First-principles data

beta-trisilicon tetranitride (P6₃/m), O-vacancy pair (O_N–V_N), 3-fold Si-coordinated N site (mean distance 1.73 Å) and 3-fold Si-coordinated N site (mean distance 1.74 Å), total magnetic moment 0 μB for q = -2 and 1 μB for q = -3; HSE06 + one-dimensional multiphonon theory (remark: the repulsion is overstated; such values missed their lab check badly, and real capture can be far faster); direct MPE electron capture cross section at 300 K (initial charge -2) 4.4e-21 cm²; direct MPE electron capture cross section at 150 K (initial charge -2) 1.3e-22 cm²; direct MPE electron capture cross section at 450 K (initial charge -2) 2.3e-20 cm²; nonradiative electron capture coefficient at 300 K, direct multiphonon emission, for a center initially in charge state -2 6.1e-14 cm³/s; apparent activation energy for thermally activated electron capture, from σ_n(T) near 300 K, capture at charge -2 0.11 eV
α-aluminum(III) oxide, Al-site Si (Si_Al), spin state with total moment 1 μB for defect charge -2 and 0 μB for defect charge -3; HISS + one-dimensional multiphonon theory with HSE06 coupling (remark: one vibration describes it poorly; such values missed their lab check badly, and real capture can be far faster); direct MPE electron capture cross section at 300 K (initial charge -2) 4.7e-23 cm²
rutile germanium(IV) oxide, Ge-site W (W_Ge), spin state with total moment 0 μB for defect charge +2 and 1 μB for defect charge +1; HISS + one-dimensional multiphonon theory with HSE06 coupling (remark: other routes probably dominate; such values missed their lab check badly, and real capture can be far faster); direct MPE electron capture cross section at 300 K (initial charge +2) 7.1e-23 cm²
hafnium zirconate (HfZrO₄) (Pc), Hf-site Fe (Fe_Hf), spin state with total moment 6 μB for defect charge 0 and 5 μB for defect charge -1; r2SCAN + one-dimensional multiphonon theory with HSE06 coupling (remark: the same atoms are lower as another defect; the spin is unsure; the host also self-traps holes; from an extrapolated curve; near or past the s-wave limit, so it only shows fast capture; such values missed their lab check badly, and real capture can be far faster); σ_p(T = 300 K) for direct multiphonon capture of a hole at a defect of charge -1 8.7e-15 cm²
rutile titanium(IV) oxide, Ti-site Cr (Cr_Ti), spin state with total moment 2 μB for defect charge 0 and 3 μB for defect charge -1; DD-r2SCAN + one-dimensional multiphonon theory with HSE06 coupling (remark: depends on the cell's size; the host also self-traps holes; from an extrapolated curve; near or past the s-wave limit, so it only shows fast capture; such values missed their lab check badly, and real capture can be far faster); σ_p(T = 300 K) for direct multiphonon capture of a hole at a defect of charge -1 3.4e-14 cm²
C (Fd-3m), interstitial C, net spin 0 μB at charge 0 and 1 μB at charge -1; r2SCAN + one-dimensional multiphonon theory with HSE06 coupling (remark: the spin is unsure; may be a broken-symmetry spin state; such values missed their lab check badly, and real capture can be far faster); direct MPE electron capture cross section at 300 K (initial charge 0) 2e-20 cm²
zinc-blende CdTe (F-43m), interstitial Te, net spin 1 μB at charge +1 and 0 μB at charge 0; HSE06 + one-dimensional multiphonon theory (remark: from an extrapolated curve; such values missed their lab check badly, and real capture can be far faster); σ_p(T = 300 K) for direct multiphonon capture of a hole at a defect of charge 0 9.9e-16 cm²; σ_p(T = 150 K) for direct multiphonon capture of a hole at a defect of charge 0 1.3e-15 cm²; σ_p(T = 450 K) for direct multiphonon capture of a hole at a defect of charge 0 7.5e-16 cm²; hole trapping coefficient at 300 K via direct multiphonon emission, trap charge state 0 prior to capture 1.3e-08 cm³/s; activation energy of the hole capture cross section near 300 K for charge state 0 -0.02 eV
zircon (ZrSiO₄), vacancy on the O sublattice (V_O), spin state with total moment 0 μB for defect charge +2 and 1 μB for defect charge +1; r2SCAN + one-dimensional multiphonon theory with HSE06 coupling (remark: one charge is never the lowest (negative U); one vibration describes it poorly; other routes probably dominate; such values missed their lab check badly, and real capture can be far faster); σ_p(T = 300 K) for direct multiphonon capture of a hole at a defect of charge +1 4.1e-21 cm²
α-quartz SiO2 (P3221), Mg on Si's site next to P on Si's site, net spin 1 μB at charge 0 and 0 μB at charge -1; r2SCAN + one-dimensional multiphonon theory with HSE06 coupling (remark: from an extrapolated curve; other routes probably dominate; such values missed their lab check badly, and real capture can be far faster); σ_p(T = 300 K) for direct multiphonon capture of a hole at a defect of charge -1 3.8e-16 cm²
rhombohedral lanthanum aluminium oxide, Al-site Ni (Ni_Al), spin state with total moment 0 μB for defect charge +1 and 1 μB for defect charge 0; r2SCAN + one-dimensional multiphonon theory with HSE06 coupling (remark: such values missed their lab check badly, and real capture can be far faster); σ_p(T = 300 K) for direct multiphonon capture of a hole at a defect of charge 0 3.5e-16 cm²
molybdenite (moly disulfide) (P6₃/mmc), Mo-site Re (Re_Mo), spin state with total moment 0 μB for defect charge +1 and 1 μB for defect charge 0; r2SCAN + one-dimensional multiphonon theory with HSE06 coupling (remark: from an extrapolated curve; other routes probably dominate; near or past the s-wave limit, so it only shows fast capture; such values missed their lab check badly, and real capture can be far faster); direct MPE electron capture cross section at 300 K (initial charge +1) 9.1e-13 cm²
InGaZnO4 (P2/m), vacancy of Zn, with its cations ordered, net spin 0 μB at charge 0 and 1 μB at charge -1, in a metastable form at charge 0; HSE06 + one-dimensional multiphonon theory (remark: one charge is never the lowest (negative U); may be a broken-symmetry spin state; the carrier's state changes on the way, so the curve is extrapolated; the carrier changes its orbital on the way; from an extrapolated curve; other routes probably dominate; such values missed their lab check badly, and real capture can be far faster); direct MPE electron capture cross section at 300 K (initial charge 0) 1.6e-24 cm²; direct MPE electron capture cross section at 450 K (initial charge 0) 1.7e-23 cm²; nonradiative electron capture coefficient at 300 K, direct multiphonon emission, for a center initially in charge state 0 3.8e-17 cm³/s
elemental silicon-I, Au-Li pair (Au_Si–Liᵢ), spin state with total moment 1 μB for defect charge -1 and 0 μB for defect charge -2; r2SCAN + one-dimensional multiphonon theory with HSE06 coupling (remark: one charge would lose its carrier to a band; from an extrapolated curve; such values missed their lab check badly, and real capture can be far faster); direct MPE electron capture cross section at 300 K (initial charge -1) 4.8e-19 cm²
hexagonal La2O3 (P-3m1), Fe on La's site, net spin 5 μB at charge 0 and 4 μB at charge -1; r2SCAN + one-dimensional multiphonon theory with HSE06 coupling (remark: the carrier changes its orbital on the way; one vibration describes it poorly; from an extrapolated curve; other routes probably dominate; such values missed their lab check badly, and real capture can be far faster); direct MPE electron capture cross section at 300 K (initial charge 0) 1.2e-17 cm²
β-Ga2O3 (C2/m), K on Ga's site, on the Ga site with 4 O neighbours at a mean 1.84 Å, net spin 4 μB at charge +2 and 3 μB at charge +1, in a metastable form at charge +1; HSE06 + one-dimensional multiphonon theory (remark: the same atoms are lower as another defect; the spin is unsure; the host also self-traps holes; other routes probably dominate; the repulsion is overstated; such values missed their lab check badly, and real capture can be far faster); σ_p(T = 300 K) for direct multiphonon capture of a hole at a defect of charge +1 2.3e-24 cm²; σ_p(T = 450 K) for direct multiphonon capture of a hole at a defect of charge +1 3.5e-23 cm²; hole trapping coefficient at 300 K via direct multiphonon emission, trap charge state +1 prior to capture 1.4e-17 cm³/s; activation energy of the hole capture cross section near 300 K for charge state +1 0.19 eV
hexagonal boron nitride, H in an interstitial position (Hᵢ), spin state with total moment 0 μB for defect charge +1 and 1 μB for defect charge 0; HSE06 + one-dimensional multiphonon theory (remark: one charge is never the lowest (negative U); the carrier changes its orbital on the way; such values missed their lab check badly, and real capture can be far faster); σ_p(T = 300 K) for direct multiphonon capture of a hole at a defect of charge 0 5.8e-18 cm²; σ_p(T = 150 K) for direct multiphonon capture of a hole at a defect of charge 0 7.3e-18 cm²; σ_p(T = 450 K) for direct multiphonon capture of a hole at a defect of charge 0 5.8e-18 cm²; hole trapping coefficient at 300 K via direct multiphonon emission, trap charge state 0 prior to capture 4.4e-11 cm³/s; activation energy of the hole capture cross section near 300 K for charge state 0 0.00 eV
monoclinic hafnium(IV) oxide (P2₁/c), Ta-H pair (Ta_Hf–Hᵢ), overall spin moment 1 μB when the defect charge is -1, 2 μB when it is -2, metastable arrangement when it is -1; DD-r2SCAN + one-dimensional multiphonon theory with HSE06 coupling (remark: the pair isn't bound at some charges; such values missed their lab check badly, and real capture can be far faster); direct MPE electron capture cross section at 300 K (initial charge -1) 4.1e-16 cm²
wurtzite aluminium nitride (P6₃mc), Al on the N site (Al_N), spin state with total moment 2 μB for defect charge 0 and 1 μB for defect charge -1; HISS + one-dimensional multiphonon theory with HSE06 coupling (remark: from an extrapolated curve; depends on where the coupling is taken; such values missed their lab check badly, and real capture can be far faster); direct MPE electron capture cross section at 300 K (initial charge 0) 1.5e-21 cm²
wurtzite gallium mononitride (P6₃mc), vacancy-F pair (V_Ga–Fᵢ), spin state with total moment 1 μB for defect charge +1 and 2 μB for defect charge 0; HISS + one-dimensional multiphonon theory with HSE06 coupling (remark: the spin is unsure; may be a broken-symmetry spin state; the same atoms are lower as another defect; such values missed their lab check badly, and real capture can be far faster); σ_p(T = 300 K) for direct multiphonon capture of a hole at a defect of charge 0 8.8e-18 cm²
zinc-blende GaAs (F-43m), C on As's site next to a vacancy of As, net spin 1 μB at charge +1 and 0 μB at charge 0; HISS + one-dimensional multiphonon theory with HSE06 coupling (remark: one charge is never the lowest (negative U); one vibration describes it poorly; such values missed their lab check badly, and real capture can be far faster); σ_p(T = 300 K) for direct multiphonon capture of a hole at a defect of charge 0 1.9e-16 cm²
monoclinic ZrO2 (P21/c), N on O's site, on the O site with 3 Zr neighbours at a mean 2.09 Å, net spin 1 μB at charge 0 and 0 μB at charge -1, in a metastable form at charge -1; HISS + one-dimensional multiphonon theory with HSE06 coupling (remark: one charge is never the lowest (negative U); the host also self-traps holes; other routes probably dominate; such values missed their lab check badly, and real capture can be far faster); σ_p(T = 300 K) for direct multiphonon capture of a hole at a defect of charge -1 2.5e-17 cm²
B4 zinc monoxide, In-vacancy pair (In_Zn–V_O), spin state with total moment 1 μB for defect charge +2 and 0 μB for defect charge +1; HSE06 + one-dimensional multiphonon theory (remark: one charge is never the lowest (negative U); the pair isn't bound at some charges; such values missed their lab check badly, and real capture can be far faster); σ_p(T = 300 K) for direct multiphonon capture of a hole at a defect of charge +1 2e-19 cm²; σ_p(T = 150 K) for direct multiphonon capture of a hole at a defect of charge +1 1.8e-20 cm²; σ_p(T = 450 K) for direct multiphonon capture of a hole at a defect of charge +1 5.7e-19 cm²; hole trapping coefficient at 300 K via direct multiphonon emission, trap charge state +1 prior to capture 1.8e-12 cm³/s; activation energy of the hole capture cross section near 300 K for charge state +1 0.08 eV
sphalerite zinc monoselenide, Se-site P (P_Se), spin state with total moment 1 μB for defect charge 0 and 0 μB for defect charge -1; HSE06 + one-dimensional multiphonon theory (remark: from an extrapolated curve; near or past the s-wave limit, so it only shows fast capture; such values missed their lab check badly, and real capture can be far faster); σ_p(T = 300 K) for direct multiphonon capture of a hole at a defect of charge -1 8.9e-13 cm²; σ_p(T = 150 K) for direct multiphonon capture of a hole at a defect of charge -1 1.6e-12 cm²; σ_p(T = 450 K) for direct multiphonon capture of a hole at a defect of charge -1 5.8e-13 cm²; hole trapping coefficient at 300 K via direct multiphonon emission, trap charge state -1 prior to capture 1.1e-05 cm³/s; activation energy of the hole capture cross section near 300 K for charge state -1 -0.03 eV
periclase (magnesium monoxide), Mg-site Pd (Pd_Mg), spin state with total moment 0 μB for defect charge +2 and 1 μB for defect charge +1; r2SCAN + one-dimensional multiphonon theory with HSE06 coupling (remark: the carrier changes its orbital on the way; other routes probably dominate; such values missed their lab check badly, and real capture can be far faster); σ_p(T = 300 K) for direct multiphonon capture of a hole at a defect of charge +1 9.2e-23 cm²
4H-SiC (P63mc), N on C's site next to a vacancy of C, on the hexagonal site of C and the quasi-cubic site of C, net spin 0 μB at charge +1 and 1 μB at charge 0, in a metastable form at charge +1; r2SCAN + one-dimensional multiphonon theory with HSE06 coupling (remark: from an extrapolated curve; other routes probably dominate; such values missed their lab check badly, and real capture can be far faster); direct MPE electron capture cross section at 300 K (initial charge +1) 1.6e-18 cm²; σ_p(T = 300 K) for direct multiphonon capture of a hole at a defect of charge 0 3.2e-17 cm²
bixbyite diindium trioxide, O-site Se (Se_O), spin state with total moment 1 μB for defect charge +1 and 0 μB for defect charge 0; HSE06 + one-dimensional multiphonon theory (remark: one charge is never the lowest (negative U); other routes probably dominate; such values missed their lab check badly, and real capture can be far faster); direct MPE electron capture cross section at 300 K (initial charge +1) 4.2e-15 cm²; direct MPE electron capture cross section at 150 K (initial charge +1) 1.1e-14 cm²; direct MPE electron capture cross section at 450 K (initial charge +1) 2.4e-15 cm²; nonradiative electron capture coefficient at 300 K, direct multiphonon emission, for a center initially in charge state +1 1.1e-07 cm³/s; apparent activation energy for thermally activated electron capture, from σ_n(T) near 300 K, capture at charge +1 -0.04 eV
zinc-blende InP (F-43m), W on In's site, net spin 2 μB at charge +1 and 1 μB at charge 0; r2SCAN + one-dimensional multiphonon theory with HSE06 coupling (remark: other routes probably dominate; such values missed their lab check badly, and real capture can be far faster); direct MPE electron capture cross section at 300 K (initial charge +1) 2.1e-20 cm²
cubic gallium monophosphide, P-site Sn (Sn_P), spin state with total moment 1 μB for defect charge 0 and 0 μB for defect charge -1; HSE06 + one-dimensional multiphonon theory (remark: from an extrapolated curve; other routes probably dominate; such values missed their lab check badly, and real capture can be far faster); σ_p(T = 300 K) for direct multiphonon capture of a hole at a defect of charge -1 1.8e-15 cm²; σ_p(T = 150 K) for direct multiphonon capture of a hole at a defect of charge -1 5.6e-16 cm²; σ_p(T = 450 K) for direct multiphonon capture of a hole at a defect of charge -1 4.3e-15 cm²; hole trapping coefficient at 300 K via direct multiphonon emission, trap charge state -1 prior to capture 2.5e-08 cm³/s; activation energy of the hole capture cross section near 300 K for charge state -1 0.06 eV
zinc-blende SiGe, Sb-vacancy pair (Sb_Si–V_Si), ordered-alloy cell, N↑ − N↓ equivalent to 0 μB with defect charge +1 and 1 μB with defect charge 0; DD-r2SCAN + one-dimensional multiphonon theory with HSE06 coupling (remark: the same atoms are lower as another defect; the spin is unsure; such values missed their lab check badly, and real capture can be far faster); σ_p(T = 300 K) for direct multiphonon capture of a hole at a defect of charge 0 4.4e-15 cm²